At the r²SCAN ΔSCF on r²SCAN+rVV10 geometries level, a surface Hf atom (bonded to 3 O and 4 F, and to N of the adsorbate; 2.2 Å below the adsorbate-free surface's top heavy atom) beside intact adsorbed benzotriazole on fluorinated (1̄11) facet of m-HfO₂ (θ_F = 18.3 nm⁻²) (areal coverage of 0.76 per square nanometer) (remark: its lab check passed, but had no case like this; the surface is metastable, as it has a lower form; its calibration, in a metal, may not carry over; a bond of the surface opens; less sure for a transition metal in a compound) shows an EB(Hf 4f7/2) (adsorbate-free surface E_vac = 0, calibrated to one experimental line) of 24.52 eV.